Simulation summary

crystal, space group, method, remark, result
AuNi₂MgN, "P4/mmm, tetragonal", r²SCAN, without LO-TO splitting, maximum zone-center phonon frequency (no LO-TO splitting) 638 cm⁻¹
In₃Cu₂, "P3̄m1, trigonal", WC, doubtful: it includes the strain energy of another functional's geometry, ΔEf 0.0 eV atom⁻¹
CaLiCl₃, "R3c, rhombohedral", MS0, -, volume 24 A^3/atom
ZnHgMgS₃, "P3m1, trigonal", PET-OMAD-S+D3(BJ) (machine-learned potential), -, arithmetic mean of the Voigt and Reuss shear moduli 19.13 GPa; Hill-averaged Young's modulus 52.37 GPa; c11 96.09 GPa; c12 53.19 GPa; c13 47.88 GPa; c33 110.3 GPa